| Crystal | Space group | System | Method | Remark | Result | observed |
|---|---|---|---|---|---|---|
| orthorhombic KH2I | Pmmn | - | SevenNet-l3i5+D3(BJ) (machine-learned potential) | doubtful: it relaxed to a cell whose proportions differ from the given one's by over 8%; without LO-TO splitting | maximum zone-center phonon frequency (no LO-TO splitting) 4210 cm⁻¹ | - |
| trigonal In3Bi2 | P-3m1 | fixed In3Sb2 cell | HSE06 | without LO-TO splitting | maximum zone-center phonon frequency (no LO-TO splitting) 112 cm⁻¹ | - |
| gallium(III) antimonide-I | - | (111) in-plane biaxial strain of +2.4% | HSE06 | - | calculated band gap E_g 0.39 eV | unstrained GaSb (F-43m): band gap = 0.67 eV (direct) |
| tetragonal Ti2Rh | I4/mmm | (001) in-plane biaxial strain of -3.6% | HISS | without LO-TO splitting | maximum zone-center phonon frequency (no LO-TO splitting) 380 cm⁻¹ | - |